DFT results

With GW (G₀W₀@r2SCAN), we obtain for the (100) surface of In2GaAs2Sb (space group I-4m2) (4.3 Å film) a calculated E_g of 2.01 eV.

With HSE06, we obtain for Cd5STe4 (space group I-4m2) a calculated E_g of 1.42 eV.

With PBEsol+D3, we obtain for a sheet of Bi2Sb2Te3Se3 a calculated E_g of 0.44 eV.

With GAM, we obtain for ordered PbS0.2Se0.4Te0.4(010) surface (space group I4mm) (thickness t = 9.3 Å) a calculated E_g of 0.79 eV.